Simulation summary

dissociation of adsorbed SiCl4 into SiCl3* and Cl* on Ni-terminated δ-Ni2Si(100) (lattice parameters b < a < c) bearing 15.3 Si atoms per nm², 1.05 nm² cell
functional: r²SCAN+rVV10//rev-vdW-DF2
remark: not checked against measurements
energy of reaction with all species adsorbed separately: -0.77 eV

bare Al(111), reaction Me* + H* → CH4 (ligand's removal by adsorbed hydrogen; following CH4 → Me* + H*), 1.10 nm² cell
functional: RPBE//r²SCAN+rVV10
remark: not checked against measurements
reaction energy with products at infinite separation: -1.12 eV
reaction energy to the adsorbed products, before desorption: -1.07 eV
desorption energy E_des (gaseous product): -0.05 eV

reaction Ti(CH3)2Cp2* + H* → Ti(CH3)Cp2* + CH4* on Si-terminated TiSi(210) (axes b < c < a)
functional: rev-vdW-DF2
remark: this method puts whole depositions too far uphill
energy of reaction with all species adsorbed separately: -0.95 eV

the reaction Ru(dmpd)2* → Ru(CH3C(CH2)CC(CH2)CH3)(dmpd)* + H* on Ru(10-11), dmpd: 2,4-dimethylpentadienyl
functional: r²SCAN+rVV10//rev-vdW-DF2
remark: this method puts whole depositions too far uphill; close to its periodic image, so may depend on the cell's size
energy of reaction with all species adsorbed separately: -3.91 eV

bond-breaking step AlH(CH3)* → AlH* + CH3* on η2-CuAl(001) (b < c < a) terminated in Al/Cu
functional: r²SCAN+rVV10//rev-vdW-DF2
remark: this method puts whole depositions too far uphill
energy of reaction with all species adsorbed separately: 0.11 eV

N2O* dissociation to N2* + O* on Cl/Mo(110) with 8.9 Cl atoms/nm², 1.12 nm² cell
functional: r²SCAN+rVV10//rev-vdW-DF2
remark: not checked against measurements; the layer rearranges into a higher form than its reference, and a lower one may exist; an adsorbed state may be short-lived
energy of reaction with all species adsorbed separately: -2.91 eV

low-cristobalite SiO2(101) with 4.9 single silanol groups per square nanometre, reaction O-SiH2(NEt2)* + OH → O-SiH(NEt2)(OH)* + H (ligand's substitution by a radical; following O-H* + SiH2(NEt2)2 → O-SiH2(NEt2)* + HNEt2; the grafted Si is bonded to one O of the surface), 1.63 nm² cell
functional: ωB97M-V//r²SCAN+rVV10 with a CCSD(T) cluster correction
remark: not checked against measurements
ΔE_rxn from the separated reactants to the separated products: -1.87 eV
E(adsorbed products) − E(separated reactants), before desorption: -1.47 eV

glassy ZnSnO3, reaction Zn-O + NH3 → Zn-NH2 + H-O of one molecule with one Zn-O bond, lowest found in a search over such bonds
functional: r²SCAN+rVV10
remark: this method missed its lab check on reaction energies; a learned potential made the glass; the search is unsure in glasses with a metal; the attacked bond doesn't fully break; includes a lasting rearrangement of the glass
ΔE_rxn (vs. free molecule + empty glass, negative = favourable): 0.15 eV

monoclinic ZrO2 (001) surface without adsorbates, etch step *ZrCl2 + HCl(g) → *ZrCl2-Cl + H (on 1 O), where Cl is shared with Zr (HCl splitting its H-Cl bond; once the site has reacted with 2 HCl), 1.07 nm² cell
functional: rev-vdW-DF2//r²SCAN+rVV10
remark: not checked against measurements; the surface is metastable, as it has a lower form
E_rxn (product minus isolated reactants): -1.19 eV
ΔE_min of the same dissociation, separated reactants → lowest product found, any bonding: -1.21 eV

reaction Cu(CH3CH(CH2)CH3)* + H* → Cu* + CH3CH(CH3)CH3* on Al/Cu-terminated θ-CuAl2(101)
functional: rev-vdW-DF2
remark: this method puts whole depositions too far uphill; a bond is so stretched that an adsorbate may be little more than its pieces
energy of reaction with all species adsorbed separately: -0.48 eV

β-Si3N4(0001) with surface group densities of 6.0 nm⁻² for NH2 and 6.0 nm⁻² for NH, etch step (*N)2(*NH)SiBr + HCl(g) → (*N)2(*NH)SiCl + HBr(g) (HCl replacing Br), 1.50 nm² cell
functional: rev-vdW-DF2//r²SCAN+rVV10
remark: not checked against measurements
ΔE (separated reactants → separated products): -0.02 eV

LiF(100) slab, ligand transfer F* + SiHCl(CH3)2 → H* + SiFCl(CH3)2, which hands H to a top Li atom (originally bonded to 5 F), 1.18 nm² cell
functional: ωB97M-V//r²SCAN+rVV10
remark: not checked against measurements; a surface atom is also pulled from its site
energy of the adsorbed products relative to the separated reactants, before desorption: 2.32 eV

reaction Si3H8* → SiH3SiH2* + SiH3* on Co/Si-terminated CoSi(100) precovered with 1.9 (EtCp) per nm², 1.56 nm² cell
functional: optB88-vdW//rev-vdW-DF2
remark: not checked against measurements; it may split as it lands
energy of reaction with all species adsorbed separately: -0.90 eV

reaction Ni(iPr-amd)2* → Ni(iPr-amd)* + iPr-amd* on Al-terminated Ni2Al3(10-11), iPr-amd: N,N'-diisopropylacetamidinate
functional: r²SCAN+rVV10//rev-vdW-DF2
remark: this method puts whole depositions too far uphill
energy of reaction with all species adsorbed separately: -1.32 eV

fluorine loss from adsorbed SiF3I (SiF3I* → SiF2I* + F*) on the Mo/Si-terminated (110) slab of tetragonal MoSi2
functional: RPBE//rev-vdW-DF2
remark: not checked against measurements
energy of reaction with all species adsorbed separately: -0.74 eV

bond scission in CH3CH2CHC* yielding CH3CHCHC* + H* on Si-terminated HfSi(210) (axes chosen so that b < c < a)
functional: rev-vdW-DF2
remark: not checked against measurements
energy of reaction with all species adsorbed separately: 0.01 eV

reaction Rh(Cp)* → Rh(cyclo[CCHCHCHCH])* + H* on Al/Rh-terminated RhAl(110) precovered with 3.0 Cl per nm², 1.01 nm² cell
functional: r²SCAN+rVV10//rev-vdW-DF2
remark: this method puts whole depositions too far uphill
energy of reaction with all species adsorbed separately: 0.22 eV

dissociation of adsorbed CH3CHCH2 into adsorbed CH2CHCH2 and H on Rh(100)
functional: r²SCAN+rVV10//rev-vdW-DF2
remark: not checked against measurements
energy of reaction with all species adsorbed separately: -0.54 eV

the reaction CO* → C* + O* on Si-terminated ZrSi2(021) (axes c < a < b)
functional: r²SCAN+rVV10//rev-vdW-DF2
remark: not checked against measurements
energy of reaction with all species adsorbed separately: -1.96 eV

the reaction acac* + N2H4* → Hacac* + NH2NH* on Ir(100), Hacac: acetylacetone (enol), acac: acetylacetonate
functional: r²SCAN+rVV10//rev-vdW-DF2
remark: not checked against measurements
energy of reaction with all species adsorbed separately: -0.29 eV

glassy Y2Si2O7, reaction Y-O + NH3 → Y-NH2 + H-O of one molecule with one Y-O bond, at one 2.39 Å bond picked for a low transition state, with the attacked Y bonded to 8 O, and the leaving O to 1 Si and 2 Y at angles of 92° and 112° to the bond
functional: PBE0-D3(BJ) on r²SCAN+rVV10 geometries
remark: the same calculation in r2SCAN+rVV10 missed its lab check on reaction energies; a learned potential made the glass; other bonds change too; the search is unsure in glasses with a metal
ΔE_rxn (vs. free molecule + empty glass, negative = favourable): 0.01 eV

elementary step Al(C2H5)3Cl(ads) + ZrCl3(ads) → Al(C2H5)2Cl(ads) + Zr(C2H5)Cl3(ads) on Al-terminated D0_23 ZrAl3(110)
functional: rev-vdW-DF2
remark: this method puts whole depositions too far uphill
energy of reaction with all species adsorbed separately: -1.08 eV

amorphous carbon-doped silicon oxide (SiCOH) with a methyl/Si molar ratio of unity (represented by Si22C22O33H66), reaction Si-O + CH3OH → Si-OCH3 + H-O of one molecule with one Si-O bond, at one 1.63 Å bond picked for a low product, with the attacked Si bonded to 4 O, and the leaving O to 2 Si at an angle of 128° to the bond
functional: r²SCAN on r²SCAN+rVV10 geometries
remark: the same calculation in r2SCAN+rVV10 missed its lab check on reaction energies; the glass is a bond-switching model
ΔE_rxn (vs. free molecule + empty glass, negative = favourable): -0.15 eV

the reaction (EtCp)* → cyclo[C(CH2CH2)CHCHCHCH]* + H* on Al/Ru-terminated RuAl(110)
functional: rev-vdW-DF2
remark: not checked against measurements
energy of reaction with all species adsorbed separately: -0.24 eV